First-principles data

monoclinic GeF2 in C2/c, monoclinic by r2SCAN+rVV10 → CBM effective mass 1.00 m₀
monoclinic Li4FeHfO6 in C2, monoclinic by r2SCAN+U → CBM effective mass 4.20 m₀
monoclinic Mg3(PO4)2·8H2O in C2/c, monoclinic by r2SCAN+rVV10 → H–O nearest-neighbor distance 0.98 Å, P–O nearest-neighbor distance 1.54 Å, Mg–O nearest-neighbor distance 2.02 Å
tetragonal ScVGe in P4/nmm, tetragonal by DFT-r2SCAN → intensity reflection coefficient at 450 nm 56 %, intensity reflection coefficient at 550 nm 52 %, intensity reflection coefficient at 633 nm 51 %, intensity reflection coefficient at 650 nm 50 %
monoclinic C8H4K2O4 in P21/c, monoclinic by r2SCAN+rVV10 → Vzz(K) 2.02 ×10²¹ V/m², K quadrupolar asymmetry parameter ηQ 0.55, magnitude of the K quadrupole coupling constant 2.95 MHz, highest NQR transition frequency for K 1.55 MHz
Cu3TiTe4 in P-43m by r2SCAN+rVV10 → Cu–Te nearest-neighbor distance 2.57 Å, Ti–Te nearest-neighbor distance 2.64 Å
rhombohedral CaEuAsCl in R3m, rhombohedral by r2SCAN+rVV10 → Ca–As nearest-neighbor distance 2.88 Å, Eu–As nearest-neighbor distance 2.96 Å, Ca–Cl nearest-neighbor distance 3.07 Å
Cs3CrCl7 in P21/c by DFT-r2SCAN → mean Cr spin magnetic moment including the spin polarization it induces 2 μ_B
tetragonal RbKGeI4 in I4mm, tetragonal by r2SCAN+rVV10 → average atomic basin volume of rubidium from Bader analysis 31.6 Å^3, average atomic basin volume of potassium from Bader analysis 25.5 Å^3, average atomic basin volume of germanium from Bader analysis 18.1 Å^3, average atomic basin volume of iodine from Bader analysis 53.4 Å^3
orthorhombic Pd2RhS2 in Ibam, orthorhombic by DFT-r2SCAN → mean atomic volume 15.5 A^3/atom
rhombohedral Ba12IrPd6 in R-3, rhombohedral by DFT-r2SCAN → Ba–Ir nearest-neighbor distance 3.01 Å, Ba–Pd nearest-neighbor distance 3.10 Å
Ba5PuS6 in C2/m by r2SCAN+rVV10 → mean atomic volume 30.7 A^3/atom
C18H10F8 in P-1 by r2SCAN+rVV10 → C–H nearest-neighbor distance 1.08 Å, first-neighbor distance r(C–C) 1.35 Å, C–F nearest-neighbor distance 1.35 Å
EuTiO3 in Pm-3m by DFT-r2SCAN → intensity reflection coefficient at 450 nm 15 %, intensity reflection coefficient at 550 nm 10 %, intensity reflection coefficient at 633 nm 11 %, intensity reflection coefficient at 650 nm 11 %
tetragonal AgGa5 in P4/mmm, tetragonal by DFT-r2SCAN → spectral width of the hyperbolic regime 0.00 eV, average imaginary part of the interband relative permittivity (800–2500 nm) 72
huntite-type YAl3(BO3)4 by r2SCAN shifted to the HSE06 gap → direct optical absorption onset E_onset at 1 μm⁻¹ 7.42 eV, calculated absorption edge offset above Eg 0.05 eV, direct optical absorption onset E_onset at 10 μm⁻¹ 8.06 eV, absorption coefficient at 589 nm from direct transitions 0.00 per μm, ideal solar cell efficiency for a 0.5 μm thick absorber with direct absorption only 0.0 %
monoclinic Ba2U3S8 in C2/m, monoclinic by r2SCAN+rVV10 → calculated energy gap for the semiconducting spin direction 3.04 eV
monoclinic RhIr2B2 in P21/m, monoclinic by DFT-r2SCAN → Im ε_inter at ħω = 3 eV 15, Im ε_inter at ħω = 5 eV 10
TiGe2O6 in C2/c by DFT-r2SCAN → electron DOS effective mass 4.0 m₀, Nc at 300 K 2e+20 cm⁻³, energy distance from the lowest conduction band to the next 0.03 eV, effective mass of holes 3.2 m₀, valence band DOS mass 4.3 m₀, VB effective density of states at 300 K 2.2e+20 cm⁻³
monoclinic Ba2CeBr8 in C2/m, monoclinic by r2SCAN+rVV10 → heat of formation -2.08 eV atom⁻¹
triclinic C7H5NO5Sr in P-1, triclinic by r2SCAN+rVV10 shifted to the HSE06 gap → long-wavelength refractive index 1.78, electronic part of the relative permittivity (εel) 3.18, RI at 589 nm 1.83, optical anisotropy Δn in the long-wavelength limit 0.373, Δn at 589 nm 0.420, νd 24
orthorhombic Sc4PtSnO in Cmcm, orthorhombic by DFT-r2SCAN → DOS(EF) 0.48 per eV per atom
monoclinic BaBeSiO4 in Cm, monoclinic by DFT-r2SCAN → modulus of elasticity in shear 33.8 GPa, Young's modulus 90.8 GPa, Poisson's ratio ν 0.34, crystal density 4.14 g/cm3, bulk modulus −V(∂P/∂V) 92.3 GPa, universal anisotropy factor AU 9.8
Pd2RhO6 in P42/mnm by DFT-HSE06 → calculated energy band gap 0.33 eV